First-principles data

## Cu3Ag3Al2 intermetallic in P21/m, no. 11, 2:2 superlattice
r²SCAN results
electronic density of states near the Fermi level (within about 0.4 eV): 0.285 states/eV per atom

## Hf2Zr4Pt3Rh3 intermetallic in Pmmn, no. 59, 2:2 superlattice
GGA-PBEsol results
electronic density of states near the Fermi level (within about 0.4 eV): 0.550 states/eV per atom

## Mg2SiGeO6 in Amm2, no. 38, 2:2 superlattice
PBEsol0 results
calculated band gap: 6.2 eV

## LaCuAuGaGe in P-4m2, no. 115, 2:2 superlattice
r²SCAN results
electronic density of states near the Fermi level (within about 0.4 eV): 0.380 states/eV per atom

## MoCo2Al3 intermetallic in P4/mmm, no. 123
SevenNet-l3i5 (machine-learned potential) results
C44: 112.2 GPa
ω_max(Γ) of the simulation cell: 398.7 cm-1
polycrystalline Poisson's ratio ν (Hill average): 0.339
polycrystalline longitudinal sound velocity: 6.501 km s⁻¹
transverse wave speed cT in a polycrystalline solid: 3.205 km s⁻¹
θD from the mean sound velocity: 458.5 K

## delafossite copper scandium oxide in R-3m, no. 166
HSE results
strong-absorption onset (α = 10 μm⁻¹): 3.783 eV
optical reflectance for 589 nm light: 14.97 %
n at 589 nm: 2.262
k (589 nm): 0.000
n at 193 nm: 1.561
k (193 nm): 0.914

## Ta2NbMo3 in R-3m
HISS results
average volume per atom: 17 Å³ per atom

## GeIBr in P3m1, no. 156, 3:3 superlattice
TASK results
calculated band gap: 2.1 eV

## Gd2VAsO8 in I-4m2, 1 + 1 superlattice
HISS results
magnetic moment per atom: 1.2 μB per atom

## Sc3TiPt2 intermetallic in P4/mmm, no. 123
AM05 results
electronic density of states near the Fermi level (within about 0.4 eV): 0.973 states/eV per atom

## NiAs-type aluminum phosphide
DFT-LDA results
C33: 195.7 GPa
C44: 46.13 GPa
polycrystalline Poisson's ratio ν (Hill average): 0.304
polycrystalline longitudinal sound velocity: 7.686 km s⁻¹
transverse wave speed cT in a polycrystalline solid: 4.082 km s⁻¹
θD from the mean sound velocity: 542.7 K
lab value: AlP (F-43m): Debye temperature = 687 K (300 K)

## Ga2AsP in Pmc21, 1 + 1 superlattice
r²SCAN results
orientationally averaged effective hole mass (harmonic average): 0.238 m_e

## SrPt2GeSi in P4/nmm
MN15-L results
remark: doubtful: the cells may differ in a second way, such as a distortion that only some of them made, so their differences needn't come from the stated change
electronic density of states near the Fermi level (within about 0.4 eV): 0.450 states/eV per atom

## PbZnSeTe, atomically thin sheet
rVV10 results
calculated lowest direct bandgap: 1.137 eV

## MnRhCoAl in F-43m
DFT-LDA results
C44: 143.4 GPa
ω_max(Γ) of the simulation cell: 335.7 cm-1
maximum atom-resolved spin moment: 2.901 Bohr magnetons
MAE (positive for easy axis): 0.000 meV per atom
magneto-crystalline anisotropy energy (MAE) per volume (positive values favour an easy axis): 0.000 MJ/m³
element-resolved orbital moment for the most magnetic element: 0.031 Bohr magnetons

## LaYAg2 in Fm-3m
GGA-PBEsol results
electronic density of states near the Fermi level (within about 0.4 eV): 0.975 states/eV per atom

## Ta4ReWMnCr in Pmm2, 1 + 1 superlattice
HSE results
average volume per atom: 15 Å³ per atom

## Hf4Ni intermetallic in I4/mmm, no. 139
PET-OMat-S (machine-learned potential) results
C44: 58.75 GPa
ω_max(Γ) of the simulation cell: 141.0 cm-1
polycrystalline Poisson's ratio ν (Hill average): 0.325
polycrystalline longitudinal sound velocity: 3.524 km s⁻¹
transverse wave speed cT in a polycrystalline solid: 1.795 km s⁻¹
θD from the mean sound velocity: 221.7 K

## Ti4NiPt in P4/mmm, 1 + 1 superlattice
r²SCAN results
electronic density of states near the Fermi level (within about 0.4 eV): 0.735 states/eV per atom

## La2NiCuAs2 in P-6m2
HSE results
C33: 142.3 GPa
C44: 44.16 GPa
ω_max(Γ) of the simulation cell: 231.2 cm-1
polycrystalline Poisson's ratio ν (Hill average): 0.275
polycrystalline longitudinal sound velocity: 4.729 km s⁻¹
transverse wave speed cT in a polycrystalline solid: 2.633 km s⁻¹

## AgAu in Pmma, 3 + 3 superlattice
EAM (force field) results
average volume per atom: 17 Å³ per atom

## CdHgO2 in Pmma, 1 + 1 superlattice
r²SCAN+D4 results
optical reflectance for 589 nm light: 26.01 %
n at 589 nm: 2.902
k (589 nm): 0.681
n at 193 nm: 1.735
k (193 nm): 0.944

## Nb2Te2S in C2/m, no. 12
GGA-PBEsol results
average volume per atom: 21 Å³ per atom

## Cu2AuGaSe2S2 in P-42m, 2 + 2 superlattice
GGA-PBEsol results
formation energy: -0.3 eV/atom

## Ag2CuNi intermetallic in Cmmm, no. 65, 1:1 superlattice
WC results
average volume per atom: 14 Å³ per atom

## RbInAsH in P63mc, no. 186
HSE results
formation energy: -0.4 eV/atom

## ZrSnO4 in P-421m, 2 + 2 superlattice
HSE results
calculated band gap: 4.5 eV

## CuC2N3 in Cmcm
rev-vdW-DF2 results
remark: doubtful: it relaxed to a cell whose proportions differ from the given one's by over 8%
average volume per atom: 13 Å³ per atom

## PtAuAg2 intermetallic in R-3m, no. 166, 2:2 superlattice
MACE-MPA-0 (machine-learned potential) results
formation energy: 0.0 eV/atom

## LiMgPdSn-type MnFeCoGa, 1:1 superlattice
GGA-PBEsol results
remark: doubtful: two programs disagree under PBEsol
n at 589 nm: 4.176
k (589 nm): 4.232
k (193 nm): 1.615

## uranium oxytelluride in P4/nmm, no. 129
SevenNet-l3i5 (machine-learned potential) results
formation energy: -2.0 eV/atom

## CuF2 in P42/mnm
r²SCAN results
magnetic moment per atom: 0.3 μB per atom